Computed values

compound & space group & system & theory & remark & result & measured \\
\hline
FeMnNi$_{5}$Pt & P4/mmm, #123 & - & DFT-r2SCAN & - & min. optical phonon freq. at Γ (imag. as negative) 114.6 cm-1 & - \\
Ag$_{3}$Te & Pm-3m, #221 & - & HISS+SOC & - & volume per atom 20.2 A^3/atom & - \\
S$_{7}$Sn$_{3}$TeZr & P3m1, #156 & - & HSE06+D3(BJ) & - & DOS within ~0.4 eV of E$_{F}$ 0.115 states/eV per atom & - \\
Au$_{2}$SSnTe$_{2}$ & P3m1, #156 & - & DFT-HSE06 & - & E$_{f}$ -0.03 eV/atom & - \\
Cu$_{3}$PbSn$_{2}$ & R32, #155 & - & r2SCAN+rVV10 & - & DOS within ~0.4 eV of E$_{F}$ 0.332 states/eV per atom & - \\
Ag$_{5}$Sc & P4/mmm, #123 & - & MACE-MPA-0 (machine-learned potential) & - & min. optical phonon freq. at Γ (imag. as negative) 76.01 cm-1 & - \\
RbRhSe$_{2}$ & R-3m, #166 & - & PET-OMat-S (machine-learned potential) & - & K$_{0}$ 49 GPa & - \\
AlGaN$_{5}$Sb$_{3}$ & R3m, #160 & - & DFT-r2SCAN & - & DOS within ~0.2 eV of E$_{F}$ 0.264 states/eV per atom & - \\
TiSiC2 & R3m & +2% biaxial strain in the (0001) plane & DFT-PBEsol & doubtful & ε$_{s}$ 20.6 & - \\
FePt5 & Cmmm & - & AM05 & - & DOS within ~0.2 eV of E$_{F}$ 1.008 states/eV per atom; spin polarisation in the vicinity of the Fermi level -18.74 %; maximum site-projected spin moment 3.186 μ_B & - \\
Ba$_{2}$Ge$_{5}$Pd$_{2}$Si & Amm2, #38 & - & BLYP & - & DOS within ~0.4 eV of E$_{F}$ 0.407 states/eV per atom; excess enthalpy over a mechanical mixture of I4mm BaPdSi$_{3}$ and I4mm BaPdGe$_{3}$ 4.230 meV/atom & - \\
As$_{4}$CdWZn$_{2}$ & I-42m, #121 & - & DFT-HSE06 & without LO-TO splitting & top zone-centre optical mode 271 cm-1 & - \\
AsIn$_{3}$S$_{3}$ & Cm, #8 & - & RS-DDH & - & computed energy gap 1.26 eV & - \\
L12 Co$_{3}$Ta & - & - & DFT-r2SCAN & - & volumetric mass density 12.73 g/cm^3; average nearest-neighbor distance 2.545 Å; mean bond length at the Ta site for 12-fold coordination 2.546 Å & density 12.25 g/cm³ (α, Cu3Au type, X-ray density, metastable phase, X-ray diffraction) \\
In3GaN2Sb2 & C2/m & - & DFT-PBEsol & - & min. optical phonon freq. at Γ (imag. as negative) -133.3 cm-1 & - \\
ClCs$_{2}$O$_{6}$Sc & Fm-3m, #225 & - & DFT-HSE06 & - & computed minimum direct band gap 1.842 eV & - \\
TaMo3Se7Te & P3m1 & at 3 GPa & rVV10 & without LO-TO splitting & top zone-centre optical mode 325 cm-1 & - \\
Ca$_{2}$In$_{2}$S$_{5}$ & P-3m1, #164 & +1.6% biaxial strain in the (0001) plane, other dimensions held & r2SCAN+D3(BJ) & - & computed energy gap 1.02 eV & - \\
MnIr2Al & Fm-3m & on the lattice of MnCo2Al & HISS & - & DOS within ~0.2 eV of E$_{F}$ 0.239 states/eV per atom; spin polarisation in the vicinity of the Fermi level 35.38 %; maximum site-projected spin moment 4.220 μ_B & - \\
Mo$_{3}$Nb & P4/mmm, #123 & - & DFT-r2SCAN & without LO-TO splitting & top zone-centre optical mode 262 cm-1 & - \\
AlMo$_{4}$Pt$_{3}$ & Amm2, #38 & - & PET-OMat-S (machine-learned potential) & - & volume per atom 15.4 A^3/atom & - \\
BrCsF$_{2}$ & Pnnm, #58 & +0.5% biaxial strain in the (010) plane & TASK & - & computed energy gap 4.51 eV & - \\
Cl$_{4}$Cs$_{2}$F$_{2}$Ge & I4/mmm, #139 & at 3 GPa & DFT-PBEsol & - & orientationally averaged electronic relative permittivity ε$_{r}$,∞ 2.992; isotropically averaged refractive index n(λ → ∞) 1.730; signed birefringence (n$_{ε}$ − n$_{ω}$) -0.082 & - \\
V$_{3}$W$_{2}$ & Fmmm, #69 & - & DFT-PBEsol & - & volume per atom 13.9 A^3/atom & - \\